At the HSE06-D3(BJ)//r2SCAN+rVV10 level, the reaction O-H* + HfCl4 → O-HfCl3* + HCl at a full inhibitor layer of 1,2-ethanedithiol (bound by ethanedithiol + OH* → C2H5S2* + H2O; 3.3 per nm²) on amorphous HfO2 with 6.7 OH per nm² (1.19 nm² cell) (remark: not checked against measurements; an unconfirmed saddle; one patch of a glass that a learned potential made) shows a transition-state energy (relative to the separated reactants) of -0.13 eV, an activation barrier (from the adsorbed state) of 1.14 eV and a shift of the transition-state energy by the inhibitor (inhibited less uninhibited surface, each at its best site) of 1.63 eV. According to r2SCAN+rVV10, the reaction [C4H9S]* + Al(iBu)3 → iBu* + [C4H9S]Al(iBu)2 (Al(iBu)3 = triisobutylaluminium) at a full inhibitor layer of butanethiol (bound by BuSH → C4H9S* + ½ H2; 6.1 per nm²) on bare W(110) (1.48 nm² cell) (remark: not checked against measurements; an inhibitor lifts off the surface, over an unknown barrier; from a constrained structure, not a true saddle) has a transition-state energy (relative to the separated reactants) of 5.44 eV and an activation barrier (from the adsorbed state) of 5.98 eV. At the rev-vdW-DF2//r2SCAN+rVV10 level, the reaction HfCl4 → HfCl3* + Cl* at a full inhibitor layer of isopropanol (bound by iPrOH → C3H7O* + ½ H2; 3.4 per nm²) on pristine Cu(111) (supercell area of 1.48 nm²) (remark: not checked against measurements; includes a rearrangement of the surface; the inhibitors move aside, over an unknown barrier; the top may be a constrained point on the way into the layer) shows a transition-state energy (relative to the separated reactants) of 0.04 eV and a shift of the transition-state energy by the inhibitor (inhibited less uninhibited surface, each at its best site) of 0.67 eV. According to rev-vdW-DF2//r2SCAN+rVV10, the reaction Mo(CO)6 → Mo(CO)5* + CO* at a full inhibitor layer of butylphosphonic acid (bound by BuPO3H2 → PC4H10O3* + ½ H2; 5.6 per nm²), less one molecule per cell, on TiN (100), bare (supercell area of 1.78 nm²) (remark: not checked against measurements; a surface atom is drawn up, over an unknown barrier; from a constrained structure, not a true saddle) has a transition-state energy (relative to the separated reactants) of 5.84 eV and a shift of the transition-state energy by the inhibitor (inhibited less uninhibited surface, each at its best site) of 6.41 eV. At the r2SCAN+rVV10 level, the reaction Hf(NMe2)4 → Hf(NMe2)3* + NMe2* (Hf(NMe2)4 = tetrakis(dimethylamido)hafnium) at a full inhibitor layer of 1-octanethiol (bound by OctSH → C8H17S* + ½ H2; 5.7 per nm²) on pristine Ru(0001) (supercell area of 1.57 nm²) (remark: not checked against measurements; from a constrained structure, not a true saddle) shows a transition-state energy (relative to the separated reactants) of 9.22 eV, an activation barrier (from the adsorbed state) of 9.72 eV and a shift of the transition-state energy by the inhibitor (inhibited less uninhibited surface, each at its best site) of 12.41 eV.